PBEsol run on Ir2MgNb2 (space group P4/mbm) (remark: without LO-TO splitting) finished: highest-frequency Γ mode without LO–TO splitting = 267 cm^-1
PBEsol run on GdNaSe2 (space group R-3m), (11-20)-oriented surface, slab thickness = 8.3 Å finished: surface formation energy = 0.73 J/m^2
PBEsol run on CdMnPdTi (space group Pmmm) (remark: doubtful: the cell and its end members may not have kept one structure) finished: TiMn2Cd–TiPd2Cd mixing energy (P4/mmm endmembers as reference) = 5.987 meV per atom
r2SCAN+SOC run on IrPtSi2Zr2 (space group Pmn2_1), (100)-oriented surface, slab thickness = 7.8 Å finished: workfunction = 4.43 eV
r²SCAN run on AlB2 (aluminum diboride) (space group P6/mmm), zinc at the aluminum position, 1-in-8 replacement finished: energy of substitution = 0.77 eV
r2SCAN+SOC run on hcp silver (space group P6_3/mmc), sodium at a substitutional site, 1-in-36 replacement finished: energy of substitution = 0.06 eV
r²SCAN run on B3W2 (space group Imm2), (100)-oriented surface, slab thickness = 12.1 Å finished: calculated Eg = 0.00 eV
OFR2 run on BaPtZn (space group P63/mmc), Al substituting for Zn, 6.25% Al finished: electronic density of states near the Fermi level (within about 0.4 eV) = 0.433 states/eV per atom
r²SCAN run on In3Ga2N5 (space group Cm), Si substituting for N (site 2 of 5), 1 in 15 finished: total spin magnetic moment of the cell = 1.059 μ_B, largest atomic spin magnetic moment = 0.198 μ_B
HSE06 run on Bi2SbScSe6, phosphorus at the selenium position (site 2 of 6) in a sheet, 1-in-24 replacement (remark: doubtful) finished: total spin magnetic moment of the cell = 0.500 μ_B, largest atomic spin magnetic moment = 0.071 μ_B
HSE06 run on Y8SnSb3Te4 (space group R-3m), neutral Sb vacancy, 32-atom cell, from the pure elements (remark: doubtful: it includes the strain energy of another functional's geometry) finished: formation energy E_f = 3.99 eV
PBEsol run on C6Ta3WZr2 (space group P-3m1), neutral interstitial oxygen, calculated in a cell of 36 atoms finished: electronic density of states near the Fermi level (within about 0.4 eV) = 0.307 states/eV per atom
PET-OMAD-S (machine-learned potential) run on Ag5Pt3Ta (space group Imm2) finished: θD^el = 248.2 K
HISS+SOC run on La2ScGe2 (space group P4/mbm), (100) surface, 14.9 Å film (remark: doubtful: the smearing may have much effect on the result) finished: workfunction = 2.43 eV
HSE06 run on ordered Mg0.4Cd0.6S (space group Imm2), (010)-oriented surface, slab thickness = 10.2 Å finished: average nearest-neighbor distance ⟨dNN⟩ = 2.442 Å, distance between the top and bottom atomic planes of the slab = 8.498 Å, min. internuclear distance = 2.370 Å
r2SCAN+rVV10 run on CoIrScSn (space group F-43m), (110)-oriented surface, slab thickness = 6.7 Å finished: magnetic moment per atom = 0.28 μB/atom
PBEsol run on Cd2HgS2Se (space group Cmc2_1) finished: transverse wave speed cT in a polycrystalline solid = 1.629 km/s, θD^el = 184.6 K
revTPSS run on Al4B4N7P (space group Pm), Si substituting for B (site 3 of 4), 25% Si finished: electronic density of states near the Fermi level (within about 0.4 eV) = 0.083 states/eV per atom
PET-OMAD-S (machine-learned potential) run on PtTa2 (space group I4/mmm) (remark: without LO-TO splitting) finished: highest-frequency Γ mode without LO–TO splitting = 181 cm^-1
PET-OMat-S (machine-learned potential) run on RhPtCu4 (space group P4/mmm) finished: Hill shear modulus = 53.96 GPa, Hill-averaged Young's modulus = 146.5 GPa, elastic stiffness c11 = 246.2 GPa, elastic stiffness c12 = 126.0 GPa, elastic stiffness c13 = 159.8 GPa, elastic stiffness c33 = 176.8 GPa
r2SCAN+rVV10 run on ClSTl3 (space group C2/m), indium at the thallium position (next to 3 S), 1-in-18 replacement finished: lattice parameter a = 12.22 Å, b-axis length = 4.062 Å, cell length c = 12.09 Å, average nearest-neighbor distance at the 3-coordinate dopant site = 2.686 Å, volumetric strain based on volume per atom = -0.569 %
r2SCAN0 run on tetragonal silicon disulfide, tungsten at the silicon position, 1-in-8 replacement (remark: doubtful) finished: calculated largest eigenvalue gap in the neighborhood of the Fermi level = 2.095 eV
PBEsol run on NbRhNi (space group Amm2), (100) surface, 17.3 Å film finished: calculated Eg = 0.00 eV
LDA run on Al3Ga2InP6 (space group P-4m2), neutral native gallium interstitial, pure-element reservoirs, 24-atom supercell (remark: doubtful: it includes the strain energy of another functional's geometry) finished: formation energy E_f = 2.79 eV
r²SCAN run on ordered Mo0.5W0.5Au2 (space group Amm2) finished: density = 17.66 g cm⁻³, average nearest-neighbor distance ⟨dNN⟩ = 2.754 Å, average distance from Mo to its 12 nearest neighbors = 2.862 Å, average distance from W to its 12 nearest neighbors = 2.859 Å
PET-OMat-S+D3(BJ) (machine-learned potential) run on Cd3S3Te2Zn2 (space group I-4m2) finished: volume = 26.3 A^3/atom
DD-RSH-CAM run on Li2MnSiO4 (lithium manganese silicate) (space group Pmn2_1), neutral oxygen vacancy (site 3 of 3), calculated in a cell of 32 atoms finished: calculated largest eigenvalue gap in the neighborhood of the Fermi level = 5.510 eV, calculated HOMO-LUMO gap = 5.510 eV, total spin magnetic moment of the cell = 20 μ_B, largest atomic spin magnetic moment = 4.678 μ_B
r²SCAN run on HfN4TiZr2 (space group P-6m2), (11-20)-oriented surface, slab thickness = 7.7 Å finished: electronic density of states near the Fermi level (within about 0.2 eV) = 0.470 states/eV per atom
SCAN+rVV10 run on Cs2CeI6 (space group Fm-3m), (111) surface, 20.3 Å film (remark: doubtful: it includes the strain energy of another functional's geometry) finished: surface formation energy = 0.11 J/m^2
PBEsol run on BiCaO3 (space group R-3) finished: density = 6.570 g cm⁻³, average nearest-neighbor distance ⟨dNN⟩ = 2.187 Å, lattice parameter a = 5.931 Å, cell length c = 14.79 Å, average distance from Ca to its 6 nearest neighbors = 2.414 Å
HSE06 run on ZrS2 (space group Fd-3m) finished: calculated Eg (direct) = 1.243 eV
HSE06 run on GaRh2Ta (space group P4/mmm), neutral antisite rhodium on the tantalum sublattice, calculated in a cell of 32 atoms finished: electronic density of states near the Fermi level (within about 0.4 eV) = 0.321 states/eV per atom